DFT results

| Formula | Space group | Functional | Result |
|---|---|---|---|
| thorium diselenide (ThSe2) | P-62m, hexagonal | rev-vdW-DF2 | net moment 0.0 μB per atom |
| Zn4PdCa | P-6m2, hexagonal | DFT-PBEsol | volume 17 Å³ per atom |
| wurtzite magnesium sulfide | P6_3mc, hexagonal | DFT-HSE06 | calculated band gap 4.5 eV |
| mercury(II) molybdate (HgMoO4) | C2/c, monoclinic | r2SCAN+rVV10 | lowest optical vibration at Γ 67 cm⁻¹; highest vibration at Γ, with the longitudinal shift 957 cm⁻¹; mean frequency of the polar vibrations 126 cm⁻¹ |